Simulation summary

We ran LDA on r2SCAN+rVV10 geometries on a free-standing (100) film of 8 cation layers cut from tetragonal (P42/nmc) HfO2 (indexed on a 3.6 × 3.6 × 5.2 Å cell, with 3 NH3 taken up on each face per 37 Å² cell) (remark: not checked against measurements) and found that its surface energy (mean of both faces, relative to the crystal and free NH3 at 0 K) is 0.01 J/m², its energy relative to the bulk monoclinic (P21/c) phase and free NH3 at 0 K is 117.8 meV per cation and its energy of the crystal that it was cut from relative to the bulk monoclinic (P21/c) phase is 114.6 meV per cation.
When a free-standing (110) film of 8 cation layers cut from monoclinic (P21/c) ZrO2 (with 1 NH3 taken up on each face per 39 Å² cell) is calculated with PBEsol on r2SCAN+rVV10 geometries (remark: not checked against measurements), the surface energy (mean of both faces, relative to the crystal and free NH3 at 0 K) is 0.80 J/m², the energy relative to the bulk monoclinic (P21/c) phase and free NH3 at 0 K is 239.3 meV per cation and the energy change from the bare film (per NH3 taken up, negative if favorable) is -1.387 eV.
When a (110)-oriented surface of titanium trialuminide (I4/mmm, #139) (outer planes as cut: Al2/AlTi/Al2/AlTi at depths of 0.0/1.4/2.7/4.1 Å, axes: 3.8 × 3.8 × 8.6 Å) is calculated with RPBE//rev-vdW-DF2 (remark: not checked against measurements), the surface energy (at mid-range chemical potentials) is 1.20 J/m².
We ran RPBE//rev-vdW-DF2 on a (130)-oriented surface of scandium monosilicide (Cmcm, #63) (outer planes as cut: Si/Sc/Sc/Si at depths of 0.0/0.4/0.8/1.2 Å, axes: 4.0 × 9.9 × 3.7 Å) (remark: not checked against measurements) and found that its surface energy is 1.50 J/m².
When a Pca2_1 Hf₀.₅Zr₀.₅O₂ (110) slab in vacuum (8 cation layers) (polar axis c, Hf and Zr in alternate planes, at -1.5% biaxial strain, bare) is calculated with r2SCAN+rVV10 (remark: not checked against measurements), the surface energy (mean of both faces, relative to the equally strained crystal) is 2.05 J/m², the energy relative to the bulk monoclinic (P21/c) phase without strain is 633.0 meV per cation, the energy of the equally strained crystal that it was cut from relative to the bulk monoclinic (P21/c) phase without strain is 61.1 meV per cation and the magnitude of the difference between its faces' vacuum levels is 0.00 eV.
When the (1 1 -2 14) facet of ruthenium (P6₃/mmc, #194) (unreconstructed, vicinal to (0001)) is calculated with GGA-PBEsol (remark: not checked against measurements), the surface energy is 3.39 J/m².
When a (701)-oriented surface of aluminum (Fm-3m, #225) (unreconstructed, vicinal to (100)) is calculated with r2SCAN+rVV10 on rescaled PBEsol geometries (remark: not checked against measurements), the surface energy is 1.32 J/m². Experiment gives Al (fcc, Fm-3m) a mean surface energy of 1.169 J/m² (polycrystal, ultrasonic measurement).
We ran LDA on r2SCAN+rVV10 geometries on brookite TiO₂(001) (Pbca, free-standing slab, 3 cation layers) (indexed on a 9.2 × 5.4 × 5.1 Å cell, bare) (remark: not checked against measurements; it may have no barrier to the lower form; only metastable) and found that its surface energy (mean of both faces) is 1.43 J/m² and its magnitude of the difference between its faces' vacuum levels is 0.00 eV.
When a (110)-oriented surface of nickel monosilicide (Pnma, #62) (outer planes as cut: Si/Ni2/Si/Si at depths of 0.0/0.5/1.0/1.4 Å, axes: 5.2 × 3.4 × 5.6 Å) is calculated with optB88-vdW//rev-vdW-DF2 (remark: not checked against measurements), the surface energy is 1.96 J/m².
When a (401)-oriented surface of iridium (Fm-3m, #225) (unreconstructed, vicinal to (100)) is calculated with RPBE on rescaled PBEsol geometries (remark: not checked against measurements), the surface energy is 2.76 J/m².